Relaxed structures from a DFT study of Sb on Ge's site at the 90° Shockley partial in Ge (Fd-3m)

They can include metastable forms and reference structures, such as a clean host or a free molecule. Learned potentials proposed many of the starting structures, and made any amorphous part.

The defect in the dipole's cell (Ge575Sb, charge +1), relaxed in r2SCAN:
576
Lattice="19.6666 -19.7399 -0.006 21.9507 19.7399 -0.0039 0 0 16.0607" pbc="T T T"
Ge 24.105 -13.559 0.04
Ge 19.5 -12.734 0.039
Ge 26.372 -12.691 0.029
Ge 12.456 -10.275 0.037
Ge 19.463 -10.272 -0.005
Ge 14.796 -9.444 0
Ge 27.413 9.461 -0.001
Ge 22.745 10.284 -0.005
Ge 29.752 10.293 0.033
Ge 15.843 12.69 0.039
Ge 22.713 12.746 0.04
Ge 18.107 13.565 0.043
Ge 25.024 13.568 0.05
Ge 21.938 -16.855 0.102
Ge 17.297 -16.014 0.095
Ge 17.188 -13.553 0.051
Ge 7.799 -6.943 0.057
Ge 10.131 -6.038 0.052
Ge 10.119 -3.516 0.073
Ge 33.162 -3.022 0.115
Ge 5.276 -2.868 0.116
Ge 36.941 2.884 0.112
Ge 9.039 3.029 0.116
Ge 32.082 3.543 0.081
Ge 4.541 3.729 0.102
Ge 32.075 6.064 0.052
Ge 34.41 6.961 0.053
Ge 18.01 16.018 0.104
Ge 24.921 16.029 0.096
Ge 20.278 16.865 0.105
Ge 39.636 -0.413 0.196
Ge 2.586 0.424 0.204
Ge 4.941 -0.408 0.27
Ge 37.284 0.424 0.27
Ge 9.486 0.651 0.55
Ge 32.706 -0.652 0.583
Ge 30.331 -0.66 1.518
Ge 11.861 0.667 1.492
Ge 16.443 -0.414 1.764
Ge 23.384 -0.405 1.831
Ge 18.803 0.415 1.827
Ge 25.739 0.429 1.779
Ge 29.775 -10.228 1.937
Ge 32.088 -7.096 1.935
Ge 25.225 -6.991 1.941
Ge 20.663 -6.162 1.943
Ge 27.525 -6.189 1.918
Ge 27.578 -3.75 1.882
Ge 20.77 -3.7 1.901
Ge 13.728 -3.627 1.899
Ge 29.89 -3.043 1.871
Ge 16.13 -2.862 1.892
Ge 23.102 -2.857 1.891
Ge 19.097 2.866 1.889
Ge 26.068 2.878 1.894
Ge 12.306 3.048 1.864
Ge 28.469 3.65 1.906
Ge 21.429 3.71 1.901
Ge 14.619 3.753 1.877
Ge 14.678 6.192 1.919
Ge 21.542 6.172 1.943
Ge 16.979 6.994 1.943
Ge 10.12 7.099 1.937
Ge 12.432 10.23 1.942
Ge 22.957 -12.731 2.041
Ge 15.972 -10.268 2.012
Ge 22.916 -10.276 1.995
Ge 18.302 -9.452 1.997
Ge 11.288 -9.417 2.046
Ge 25.207 -9.435 1.982
Ge 18.333 -6.987 1.953
Ge 11.303 -6.908 2.047
Ge 34.358 -6.251 2.04
Ge 13.662 -6.112 1.96
Ge 28.542 6.133 1.962
Ge 7.85 6.255 2.048
Ge 30.901 6.93 2.046
Ge 23.871 6.999 1.954
Ge 17.002 9.439 1.986
Ge 30.919 9.439 2.044
Ge 23.907 9.464 1.997
Ge 19.292 10.283 1.996
Ge 26.236 10.282 2.011
Ge 19.256 12.739 2.045
Ge 18.485 -16.846 2.111
Ge 20.775 -16.016 2.101
Ge 13.673 -13.58 2.069
Ge 20.665 -13.56 2.053
Ge 15.999 -12.74 2.052
Ge 6.587 -6.144 2.07
Ge 34.303 -3.818 2.106
Ge 6.507 -3.669 2.11
Ge 36.523 -2.885 2.112
Ge 8.826 -2.767 2.12
Ge 33.385 2.784 2.118
Ge 5.688 2.896 2.12
Ge 35.705 3.685 2.103
Ge 7.91 3.825 2.112
Ge 26.213 12.755 2.051
Ge 21.548 13.57 2.054
Ge 21.441 16.027 2.104
Ge 23.731 16.858 2.112
Ge 1.475 -0.418 2.205
Ge 40.745 0.431 2.197
Ge 36.165 -0.434 2.295
Ge 6.051 0.445 2.3
Ge 8.43 -0.324 2.486
Ge 33.786 0.342 2.493
Ge 12.926 -0.311 3.575
Ge 29.269 0.328 3.592
Ge 15.324 0.425 3.746
Ge 19.92 -0.418 3.842
Ge 26.872 -0.416 3.751
Ge 22.271 0.43 3.845
Ge 28.628 -9.447 3.946
Ge 28.629 -7.028 3.929
Ge 30.944 -6.327 3.928
Ge 24.113 -6.147 3.943
Ge 30.95 -3.926 3.898
Ge 17.279 -3.697 3.906
Ge 24.214 -3.688 3.901
Ge 19.639 -2.872 3.904
Ge 26.531 -2.861 3.879
Ge 12.557 -2.76 3.898
Ge 29.647 2.778 3.899
Ge 15.668 2.871 3.876
Ge 22.561 2.884 3.905
Ge 17.986 3.695 3.9
Ge 24.92 3.712 3.908
Ge 11.257 3.931 3.897
Ge 18.092 6.153 3.944
Ge 11.262 6.332 3.932
Ge 13.577 7.032 3.932
Ge 26.372 -12.69 4.044
Ge 19.464 -10.272 4.01
Ge 26.338 -10.256 3.994
Ge 14.795 -9.445 4.015
Ge 21.775 -9.446 3.997
Ge 14.824 -6.961 3.972
Ge 21.803 -6.986 3.955
Ge 17.178 -6.163 3.955
Ge 25.026 6.178 3.956
Ge 20.401 6.995 3.955
Ge 27.379 6.979 3.973
Ge 13.58 9.451 3.951
Ge 20.435 9.455 3.998
Ge 27.413 9.462 4.015
Ge 15.869 10.262 3.996
Ge 22.745 10.284 4.01
Ge 29.751 10.296 4.05
Ge 15.839 12.696 4.046
Ge 21.94 -16.854 4.116
Ge 17.294 -16.015 4.108
Ge 17.188 -13.554 4.065
Ge 24.106 -13.558 4.055
Ge 19.5 -12.734 4.053
Ge 12.456 -10.276 4.051
Ge 7.799 -6.94 4.073
Ge 10.13 -6.038 4.067
Ge 10.118 -3.515 4.089
Ge 33.167 -3.019 4.121
Ge 5.277 -2.868 4.131
Ge 36.939 2.881 4.122
Ge 9.038 3.029 4.132
Ge 32.087 3.535 4.082
Ge 4.542 3.73 4.117
Ge 32.078 6.058 4.063
Ge 34.41 6.96 4.066
Ge 22.714 12.745 4.055
Ge 18.105 13.566 4.057
Ge 25.025 13.568 4.065
Ge 18.007 16.019 4.113
Ge 24.922 16.029 4.11
Ge 20.276 16.866 4.119
Ge 39.631 -0.413 4.209
Ge 2.59 0.425 4.217
Ge 4.943 -0.408 4.284
Ge 37.277 0.422 4.274
Ge 32.717 -0.641 4.554
Ge 9.485 0.651 4.565
Ge 30.344 -0.658 5.514
Ge 11.86 0.667 5.508
Ge 16.442 -0.414 5.779
Ge 23.394 -0.404 5.843
Ge 18.801 0.415 5.842
Ge 25.755 0.427 5.782
Ge 32.088 -7.094 5.946
Ge 27.527 -6.186 5.932
Ge 20.772 -3.699 5.916
Ge 27.584 -3.746 5.892
Ge 13.728 -3.627 5.914
Ge 29.897 -3.04 5.877
Ge 16.13 -2.862 5.907
Ge 23.104 -2.856 5.905
Ge 19.096 2.866 5.905
Ge 26.071 2.876 5.908
Ge 12.306 3.048 5.879
Ge 28.474 3.644 5.913
Ge 21.428 3.711 5.916
Ge 14.619 3.753 5.892
Ge 14.678 6.192 5.934
Ge 15.972 -10.267 6.027
Ge 22.918 -10.275 6.009
Ge 29.775 -10.227 5.951
Ge 18.302 -9.451 6.012
Ge 25.208 -9.434 5.996
Ge 18.334 -6.986 5.968
Ge 25.226 -6.989 5.955
Ge 20.664 -6.161 5.957
Ge 13.662 -6.112 5.975
Ge 28.544 6.129 5.974
Ge 21.541 6.172 5.958
Ge 16.979 6.995 5.956
Ge 23.87 7 5.969
Ge 10.12 7.099 5.952
Ge 17.002 9.439 5.997
Ge 23.907 9.465 6.013
Ge 12.432 10.232 5.956
Ge 19.292 10.283 6.011
Ge 26.236 10.283 6.027
Ge 18.487 -16.844 6.122
Ge 20.777 -16.015 6.115
Ge 13.674 -13.578 6.082
Ge 20.666 -13.559 6.067
Ge 16 -12.74 6.066
Ge 22.958 -12.73 6.056
Ge 11.289 -9.417 6.059
Ge 11.303 -6.907 6.062
Ge 34.359 -6.252 6.052
Ge 6.587 -6.143 6.087
Ge 34.304 -3.82 6.109
Ge 6.507 -3.668 6.126
Ge 36.524 -2.887 6.123
Ge 8.825 -2.767 6.136
Ge 33.387 2.784 6.123
Ge 5.688 2.896 6.136
Ge 35.706 3.686 6.113
Ge 7.909 3.825 6.127
Ge 7.85 6.256 6.063
Ge 30.902 6.929 6.055
Ge 30.919 9.438 6.057
Ge 19.257 12.738 6.056
Ge 26.213 12.756 6.067
Ge 21.549 13.57 6.068
Ge 21.443 16.026 6.115
Ge 23.733 16.858 6.125
Ge 1.48 -0.418 6.217
Ge 40.754 0.433 6.202
Ge 36.167 -0.435 6.303
Ge 6.049 0.445 6.317
Ge 8.429 -0.324 6.503
Ge 33.787 0.341 6.474
Ge 12.925 -0.311 7.59
Ge 29.275 0.325 7.595
Ge 26.875 -0.416 7.764
Ge 15.323 0.425 7.762
Ge 28.628 -7.028 7.943
Ge 30.944 -6.33 7.941
Ge 30.947 -3.929 7.906
Ge 17.279 -3.697 7.921
Ge 24.215 -3.688 7.915
Ge 19.639 -2.872 7.918
Ge 26.533 -2.862 7.89
Ge 12.558 -2.76 7.914
Ge 19.92 -0.418 7.854
Ge 22.271 0.43 7.853
Ge 29.647 2.775 7.911
Ge 15.668 2.871 7.891
Ge 22.561 2.884 7.919
Ge 17.986 3.697 7.916
Ge 24.921 3.711 7.92
Ge 11.257 3.931 7.912
Ge 11.261 6.332 7.947
Ge 13.577 7.033 7.947
Ge 19.465 -10.271 8.024
Ge 26.338 -10.257 8.008
Ge 14.796 -9.444 8.029
Ge 21.776 -9.445 8.012
Ge 28.628 -9.447 7.961
Ge 14.824 -6.96 7.987
Ge 21.804 -6.985 7.97
Ge 17.178 -6.163 7.97
Ge 24.114 -6.147 7.957
Ge 18.091 6.155 7.959
Ge 25.027 6.177 7.971
Ge 20.401 6.995 7.971
Ge 27.38 6.976 7.986
Ge 13.579 9.452 7.966
Ge 20.434 9.455 8.014
Ge 27.413 9.461 8.03
Ge 15.871 10.257 8.009
Ge 22.745 10.284 8.026
Ge 21.938 -16.854 8.132
Ge 17.3 -16.012 8.121
Ge 17.191 -13.551 8.078
Ge 24.105 -13.558 8.07
Ge 19.502 -12.732 8.068
Ge 26.372 -12.69 8.059
Ge 12.456 -10.274 8.066
Ge 7.799 -6.942 8.088
Ge 10.13 -6.038 8.082
Ge 10.119 -3.516 8.104
Ge 33.166 -3.025 8.123
Ge 5.276 -2.868 8.147
Ge 36.945 2.889 8.131
Ge 9.039 3.029 8.147
Ge 32.084 3.544 8.081
Ge 4.541 3.729 8.132
Ge 32.078 6.065 8.074
Ge 34.412 6.963 8.079
Ge 29.752 10.293 8.064
Ge 15.844 12.689 8.054
Ge 22.713 12.746 8.07
Ge 18.109 13.563 8.07
Ge 25.024 13.568 8.081
Ge 18.014 16.016 8.119
Ge 24.92 16.029 8.126
Ge 20.282 16.865 8.131
Ge 39.65 -0.413 8.216
Ge 2.586 0.425 8.234
Ge 4.94 -0.408 8.301
Ge 37.305 0.431 8.264
Ge 32.705 -0.647 8.529
Ge 9.485 0.651 8.581
Ge 30.342 -0.658 9.53
Ge 11.86 0.667 9.523
Ge 16.443 -0.414 9.794
Ge 25.742 0.429 9.786
Ge 27.527 -6.187 9.946
Ge 20.771 -3.699 9.93
Ge 27.581 -3.746 9.907
Ge 13.728 -3.627 9.93
Ge 29.896 -3.041 9.886
Ge 16.13 -2.862 9.922
Ge 23.103 -2.857 9.918
Ge 23.386 -0.404 9.854
Ge 18.803 0.415 9.857
Ge 19.096 2.867 9.919
Ge 26.069 2.876 9.921
Ge 12.306 3.048 9.894
Ge 28.473 3.644 9.924
Ge 21.429 3.71 9.93
Ge 14.619 3.754 9.908
Ge 14.678 6.193 9.949
Ge 15.975 -10.263 10.042
Ge 22.917 -10.275 10.025
Ge 29.775 -10.228 9.966
Ge 18.304 -9.449 10.027
Ge 25.208 -9.434 10.011
Ge 32.087 -7.093 9.96
Ge 18.334 -6.985 9.983
Ge 25.226 -6.989 9.97
Ge 20.664 -6.161 9.972
Ge 13.662 -6.112 9.99
Ge 28.544 6.129 9.989
Ge 21.541 6.172 9.973
Ge 16.978 6.996 9.973
Ge 23.871 6.999 9.983
Ge 10.121 7.098 9.967
Ge 17.001 9.44 10.014
Ge 23.907 9.464 10.028
Ge 12.433 10.231 9.972
Ge 19.291 10.283 10.027
Ge 26.236 10.282 10.042
Ge 18.484 -16.844 10.14
Ge 20.775 -16.015 10.131
Ge 13.68 -13.565 10.096
Ge 20.665 -13.559 10.083
Ge 16.006 -12.734 10.081
Ge 22.958 -12.73 10.071
Ge 11.289 -9.418 10.075
Ge 11.303 -6.908 10.077
Ge 34.365 -6.264 10.062
Ge 6.587 -6.144 10.101
Ge 34.322 -3.832 10.096
Ge 6.507 -3.669 10.141
Ge 36.541 -2.895 10.135
Ge 33.394 2.834 10.125
Ge 35.724 3.703 10.126
Ge 7.91 3.825 10.142
Ge 7.85 6.256 10.078
Ge 30.903 6.925 10.072
Ge 30.92 9.436 10.074
Ge 19.256 12.738 10.073
Ge 26.213 12.755 10.082
Ge 21.548 13.571 10.084
Ge 21.441 16.027 10.133
Ge 23.731 16.859 10.142
Ge 8.825 -2.767 10.151
Ge 1.474 -0.417 10.237
Ge 40.743 0.432 10.226
Ge 5.688 2.896 10.151
Ge 36.234 -0.439 10.301
Ge 6.05 0.445 10.332
Ge 33.894 0.401 10.333
Ge 8.429 -0.325 10.518
Ge 12.926 -0.311 11.605
Ge 29.235 0.339 11.593
Ge 26.845 -0.415 11.774
Ge 15.324 0.425 11.777
Ge 30.926 -3.94 11.92
Ge 17.279 -3.697 11.936
Ge 24.21 -3.69 11.93
Ge 19.639 -2.873 11.934
Ge 26.528 -2.863 11.904
Ge 12.558 -2.76 11.929
Ge 19.921 -0.418 11.87
Ge 22.273 0.43 11.87
Ge 29.641 2.781 11.928
Ge 15.668 2.871 11.906
Ge 22.561 2.884 11.934
Ge 17.986 3.696 11.931
Ge 24.92 3.711 11.935
Ge 11.257 3.931 11.927
Ge 19.464 -10.272 12.04
Ge 26.336 -10.259 12.024
Ge 28.627 -9.452 11.976
Ge 14.796 -9.444 12.045
Ge 21.775 -9.446 12.027
Ge 14.824 -6.96 12.002
Ge 21.802 -6.986 11.985
Ge 28.622 -7.035 11.958
Ge 30.939 -6.343 11.96
Ge 17.178 -6.163 11.986
Ge 24.112 -6.149 11.972
Ge 18.091 6.155 11.975
Ge 25.027 6.177 11.986
Ge 11.261 6.332 11.963
Ge 13.577 7.033 11.962
Ge 20.401 6.995 11.986
Ge 27.38 6.977 12.001
Ge 13.579 9.451 11.981
Ge 20.434 9.455 12.029
Ge 27.413 9.461 12.045
Ge 15.869 10.261 12.027
Ge 22.745 10.284 12.041
Ge 21.938 -16.854 12.147
Ge 17.297 -16.013 12.139
Ge 17.189 -13.552 12.096
Ge 24.105 -13.559 12.086
Ge 19.501 -12.733 12.084
Ge 26.371 -12.692 12.074
Ge 12.456 -10.275 12.082
Ge 7.799 -6.942 12.103
Ge 10.131 -6.038 12.097
Ge 10.119 -3.516 12.119
Ge 33.187 -3.149 12.144
Ge 32.089 3.526 12.112
Ge 4.541 3.729 12.147
Ge 32.081 6.056 12.091
Ge 34.414 6.961 12.096
Ge 29.752 10.294 12.079
Ge 15.841 12.695 12.077
Ge 22.713 12.745 12.085
Ge 18.108 13.562 12.088
Ge 25.024 13.568 12.096
Ge 18.011 16.014 12.144
Ge 24.921 16.029 12.141
Ge 5.276 -2.868 12.162
Ge 39.632 -0.412 12.243
Ge 2.587 0.425 12.249
Ge 36.938 2.892 12.153
Ge 9.039 3.029 12.162
Ge 20.277 16.866 12.15
Ge 4.941 -0.408 12.316
Ge 37.279 0.433 12.311
Sb 32.689 -0.595 12.543
Ge 9.485 0.651 12.596
Ge 11.861 0.667 13.538
Ge 30.15 -0.674 13.589
Ge 16.443 -0.414 13.809
Ge 25.744 0.43 13.814
Ge 27.563 -3.757 13.923
Ge 20.771 -3.7 13.946
Ge 13.728 -3.627 13.945
Ge 29.888 -3.079 13.92
Ge 16.131 -2.862 13.938
Ge 23.103 -2.857 13.934
Ge 23.387 -0.405 13.873
Ge 18.803 0.415 13.872
Ge 19.097 2.866 13.935
Ge 26.067 2.878 13.938
Ge 12.306 3.048 13.909
Ge 28.469 3.646 13.945
Ge 21.429 3.71 13.946
Ge 14.619 3.753 13.923
Ge 22.915 -10.277 14.04
Ge 29.774 -10.228 13.982
Ge 18.303 -9.45 14.042
Ge 25.206 -9.438 14.027
Ge 32.087 -7.096 13.981
Ge 18.333 -6.986 13.998
Ge 25.22 -6.993 13.986
Ge 20.663 -6.161 13.988
Ge 27.522 -6.196 13.963
Ge 13.662 -6.112 14.006
Ge 28.543 6.131 14.004
Ge 14.678 6.192 13.965
Ge 21.541 6.172 13.988
Ge 16.978 6.996 13.987
Ge 23.871 6.999 13.999
Ge 10.12 7.098 13.982
Ge 17.001 9.441 14.03
Ge 23.907 9.464 14.043
Ge 12.432 10.229 13.988
Ge 19.292 10.283 14.042
Ge 20.775 -16.016 14.146
Ge 13.676 -13.57 14.115
Ge 20.664 -13.56 14.098
Ge 16.002 -12.736 14.098
Ge 22.957 -12.732 14.087
Ge 15.973 -10.265 14.058
Ge 11.289 -9.418 14.091
Ge 11.303 -6.908 14.092
Ge 34.363 -6.265 14.091
Ge 6.587 -6.144 14.116
Ge 7.849 6.255 14.094
Ge 30.904 6.924 14.088
Ge 30.92 9.435 14.087
Ge 26.236 10.282 14.057
Ge 19.256 12.738 14.091
Ge 26.213 12.755 14.097
Ge 21.548 13.57 14.099
Ge 21.441 16.027 14.149
Ge 18.484 -16.845 14.156
Ge 34.317 -3.833 14.176
Ge 6.507 -3.669 14.156
Ge 36.533 -2.892 14.158
Ge 8.825 -2.767 14.166
Ge 40.745 0.432 14.242
Ge 33.39 2.82 14.173
Ge 5.688 2.896 14.166
Ge 35.717 3.697 14.151
Ge 7.91 3.824 14.158
Ge 23.731 16.858 14.157
Ge 1.475 -0.418 14.25
Ge 36.185 -0.44 14.346
Ge 6.05 0.445 14.347
Ge 8.43 -0.324 14.532
Ge 33.833 0.402 14.648
Ge 12.926 -0.311 15.62
Ge 29.226 0.347 15.687
Ge 26.84 -0.419 15.806
Ge 15.325 0.425 15.792
Ge 24.209 -3.691 15.946
Ge 19.639 -2.873 15.949
Ge 26.528 -2.867 15.928
Ge 12.558 -2.76 15.944
Ge 19.921 -0.419 15.886
Ge 22.272 0.43 15.888
Ge 29.639 2.792 15.949
Ge 15.668 2.871 15.922
Ge 22.561 2.884 15.949
Ge 17.986 3.696 15.946
Ge 11.257 3.931 15.942
Ge 26.337 -10.258 16.04
Ge 21.774 -9.446 16.043
Ge 28.628 -9.449 15.992
Ge 14.824 -6.961 16.018
Ge 21.801 -6.986 16.001
Ge 28.626 -7.03 15.976
Ge 30.943 -6.334 15.977
Ge 17.178 -6.163 16.001
Ge 24.111 -6.149 15.99
Ge 30.947 -3.933 15.957
Ge 17.279 -3.697 15.952
Ge 24.92 3.712 15.953
Ge 18.091 6.155 15.99
Ge 25.027 6.177 16.001
Ge 11.261 6.332 15.978
Ge 13.577 7.032 15.977
Ge 20.401 6.995 16.001
Ge 27.38 6.977 16.017
Ge 13.579 9.451 15.998
Ge 20.435 9.455 16.045
Ge 15.871 10.257 16.044
